Simulation summary

Compound, Space group, System, Theory, Surface energy γ [J m-2]
WMoGe₂Si₂(100) slab, C2/m, 4.0 Å thin film, GGA-PBE, 1.68
CoCuAl₂(110) slab, P4/mmm, 4.0 Å thin film, PET-OMat-S (machine-learned potential), 1.60